r²SCAN+rVV10 gives MgIn₂SiP₄ in I4̄ a modulus of rigidity of 36 GPa and a modulus of elasticity of 93 GPa.
PBEsol predicts that Ba₄SrRh₂Pd₂Ge₄H₅F in Imm2 has a modulus of rigidity of 28 GPa and a modulus of elasticity of 72 GPa.
r²SCAN+rVV10 predicts that InGeSiP in Pmn21 has a modulus of rigidity of 46 GPa and a modulus of elasticity of 115 GPa.
PBEsol gives Li3NiIr5Zn in Cm a modulus of rigidity of 79 GPa and a modulus of elasticity of 208 GPa.
r²SCAN gives NaZnAlS3 in Cc a modulus of rigidity of 21 GPa and a modulus of elasticity of 57 GPa.
r²SCAN gives Ag₂Cr₃Hf₄Si₃O₂₄ in C2 a modulus of rigidity of 37 GPa and a modulus of elasticity of 96 GPa.
r²SCAN predicts that Cs₄TiSiAs₄ in I222 has a modulus of rigidity of 6 GPa and a modulus of elasticity of 17 GPa.
PBEsol gives LaTh3C2As2 in R-3m a modulus of rigidity of 63 GPa and a modulus of elasticity of 161 GPa.
r²SCAN predicts that PtI₂ in Cmce has a modulus of rigidity of 4 GPa and a modulus of elasticity of 11 GPa.
r²SCAN+rVV10 predicts that Cs₂Cd₅Sb₄ in Cmcm has a modulus of rigidity of 18 GPa and a modulus of elasticity of 45 GPa.
r²SCAN predicts that calcium ferrite-type CaAl₂O₄ in Pnma has a modulus of rigidity of 137 GPa and a modulus of elasticity of 337 GPa.
r²SCAN gives NbMn₂P₁₂ in C2/c a modulus of rigidity of 117 GPa and a modulus of elasticity of 275 GPa.
r²SCAN predicts that Pt₇AsS₁₃ in P2/m has a modulus of rigidity of 27 GPa and a modulus of elasticity of 68 GPa.
r²SCAN gives D022-TiGa₃ a modulus of rigidity of 84 GPa and a modulus of elasticity of 203 GPa.
r²SCAN gives cubic ZrW₂O₈ in P2₁3 a modulus of rigidity of 32 GPa and a modulus of elasticity of 88 GPa.
r²SCAN+rVV10 gives Mg₃HgPo₄ in P4̄3m a modulus of rigidity of 11 GPa and a modulus of elasticity of 29 GPa.